{"formula": "TaRh2Al", "sg": "P4/mmm", "case": "constrained to the WRh2Al lattice", "xc": "LDA", "computed bandgap energy [eV]": 0.0}
{"formula": "CsMg4PAs2", "sg": "P4/mmm", "xc": "r2SCAN", "a [Å]": 4.433, "c-axis length [Å]": 10.73, "crystal density [g/cc]": 3.236, "nearest-neighbor distance averaged over all atoms [Å]": 2.781, "shortest center-to-vertex distance in the P coordination polyhedron [Å]": 2.748, "distance from phosphorus to the furthest atom in its first coordination sphere [Å]": 2.748}
{"formula": "barium zincate (BaZnO2)", "sg": "P3121", "xc": "HSE06", "computed bandgap energy [eV]": 4.0}
{"formula": "Zn2AlNO2", "sg": "Cmc21", "xc": "PBEsol", "CBM effective mass [m_0]": 0.25}